{"compound": "Sn4Ni3", "space_group": "C2/m", "system": "(110) face, film thickness 3.8 Å", "method": "DFT-r2SCAN", "surface energy [J m-2]": 1.1}
{"compound": "zirconium(IV) sulfide", "space_group": "Pca2_1", "method": "HSE03", "calculated electronic band gap [eV]": 1.5, "expt.": "ZrS2 (phase not stated): band gap = 1.7 eV (bulk)"}